RbCdGeAs2 in P-1, neutral Xe interstitial, 40-atom cell, from the pure elements / PBEsol / formation enthalpy 2.65 eV
hexagonal Y2RhSi3 in P6_3/mmc, Ta substituting for Y (next to 12 Si), 1 in 8 / optB88-vdW (remark: doubtful: it includes the strain energy of another functional's geometry) / substitution energy E_sub 2.75 eV
orthorhombic Ti2TaRu3(010) slab in Cmmm, 19.5 Å film / WC (remark: doubtful: it includes the strain energy of another functional's geometry) / γ_surf 2.54 J/m²
trigonal Mg2PbF6 in P-31m, neutral native Mg interstitial, 27-atom cell / r2SCAN / computed largest energy gap near the Fermi level 3.947 eV / computed E_LUMO − E_HOMO 1.393 eV